Q: What does an independent-particle absorption spectrum (r²SCAN+rVV10, shifted to HSE06's gap) give for ordered Ba$_{0.8}$Sr$_{0.2}$SnO$_{3}$ (P4/mmm)?
A: The calculated absorption onset relative to the band gap is 0.60 eV, the Δn(589 nm) is 0.000 and the refractive index at a wavelength of 589 nm is 2.03.

Task: estimate the an index that was given by hand result for ScHfPt$_{2}$SnBi (P-4m2) (gap: HSE06, wavelength: 365, period: 100, width: 30, height: 150) (remark: with an index that was given by hand).
Answer: WGP transmission T (λ = 365 nm) 58 %, real part of the film's complex refractive index at 365 nm 4.02 and imaginary part of the film's refractive index at 365 nm 2.49

Q: What does Boltzmann equation in r²SCAN give for Tl2AgGa3Al4S12 (P21)?
A: The relative coherence contribution to the lattice thermal conductivity at 300 K (r2SCAN) is 51 %, the κ$_{L}$ anisotropy (max/min) at 300 K from the r²SCAN phonon BTE is 1.39, the lattice contribution to the thermal conductivity along the least conducting axis at 300 K, calculated by solving the BTE with the r²SCAN functional is 0.37 W m⁻¹ K⁻¹, the r2SCAN average phonon linewidth-to-frequency ratio at 300 K is 4.3 % and the κ$_{l}$,avg (300 K, phonon BTE, r2SCAN) is 0.42 W m⁻¹ K⁻¹.

Q: What does r2SCAN meta-GGA give for the (331) face of OsIrAl$_{2}$ (Fm-3m)?
A: The work function φ is 4.95 eV.

Task: estimate the r²SCAN+rVV10 result for KSi$_{3}$As$_{3}$ (Cmc2$_{1}$).
Answer: net magnetic moment μ 0.00 Bohr magnetons per atom

Q: What does Ziman's formula (on r²SCAN's electron-phonon coupling, with PBEsol's spin-orbit correction) give for Zr$_{4}$Mo$_{3}$Re$_{5}$ (P-6m2) (spin-orbit: if heavy)?
A: The temperature coefficient of the phonon-limited resistivity at 300 K (r2SCAN, with any spin-orbit correction) is 0.361 % per K.

Q: What does strained cells' levels (r²SCAN, without spin-orbit coupling) give for LaAsSe (Pnma) (temperature: 600, bands: hse06, carriers: holes, doping: 19)?
A: The deformation potential E$_{def}$ of the valence band is 3.1 eV.

Q: What does phonons at Γ and the response to a field (r²SCAN+rVV10) give for Se$_{8}$S (C2)?
A: The ε$_{static}$ as supplied to AMSET is 11.0 and the effective polar optical phonon energy is 15 meV.

Task: estimate the r2SCAN meta-GGA result for Ag2CdGeS4 (Pmn21).
Answer: CB to CB+1 separation ΔE at the CBM k-point 1.23 eV, smallest energy separation to the next band among states near the valence band maximum 0.01 eV, lowest hole effective mass in any crystal direction 0.41 m_e, m$_{h}$* along the heaviest direction 2.26 m_e, splitting between the spin-up and spin-down valence band maxima 0.00 eV and energy separation between the highest and second-highest valence bands at the VBM k-point 0.05 eV

Task: estimate the r2SCAN meta-GGA result for Be2SeS (I-42d).
Answer: bulk modulus B 88 GPa

Q: What does r²SCAN, from the Fermi surface give for B2 ScRu?
A: The average plasma frequency is 7.64 eV.

Task: estimate the r2SCAN meta-GGA result for the (10-11) face of BaHgSn (P6$_{3}$/mmc).
Answer: work function φ 2.59 eV